compound	case	method	remark	reacting Mo-O distance at the transition state [Å]	reacting Mo-C distance at the transition state [Å]
amorphous Al₂O₃ with 7.2 OH per 100 Å² of surface	reaction [C3H7O]* + Mo(CO)6 → [C3H7O]Mo(CO)5* + CO at a full inhibitor layer of isopropanol (bound by iPrOH + OH* → C3H7O* + H2O; 3.6 per nm²), 1.11 nm² supercell	r2SCAN+rVV10	one patch of a glass that a learned potential made; the slab has a lower form	3.05	3.09